1. Ru4Al3In9 [P1], +2.4% biaxial strain in the (001) plane, other dimensions held: HSE06 calculated VBM–CBM gap 0.4 eV
2. B$_{4}$FeRe$_{3}$ [Pm]: PBEsol polycrystalline Poisson's ratio ν (Hill average) 0.314, polycrystalline longitudinal sound velocity 6.198 km s⁻¹, transverse sound velocity v$_{t}$ of the polycrystalline aggregate 3.228 km s⁻¹, elastic Debye temperature θ$_{D}$ 509.6 K